Calculated properties

[DFT (PBEsol)] hcp Cu [P6₃/mmc, #194]: elastic constant C33 = 293.7 GPa, elastic constant C44 = 48.58 GPa, transverse speed of sound in a polycrystal = 2.491 km/s, elastic Debye temperature = 370.5 K; vs measured: Cu (Fm-3m): transverse speed of sound 2.27 km/s (298 K); Cu (phase not stated): Debye temperature 343 K (calorimetric, from T^3 law near 0 K)
[hybrid DFT (HSE06)] ZnTe [P6₄22, #181], shear strain of +6.75% between the [0001] and [11̄00] directions: mean distance to the nearest neighbour = 2.657 Å, shortest distance from Zn to its first shell of neighbours = 2.645 Å, longest distance from Zn to its first shell of neighbours = 2.755 Å